Computed values

amorphous HfO2 surface with an OH density of 6.7 nm⁻², reaction O-H* + Hf(NMe2)4 → O-Hf(NMe2)3* + HNMe2 (Hf(NMe2)4 = tetrakis(dimethylamido)hafnium) at a full inhibitor layer of dichlorodimethylsilane (bound by SiMe2Cl2 + H* → SiC2H6Cl* + HCl; 3.3 per nm²), 1.19 nm² supercell, gas pressure 10 Pa by transition-state theory on HSE06-D3(BJ)//r2SCAN+rVV10 (remark: not checked against measurements; one patch of a glass that a learned potential made; with estimated vibrations) → log10 k_fwd (k_fwd in s⁻¹, adsorbed reactant) at 250 °C -14.8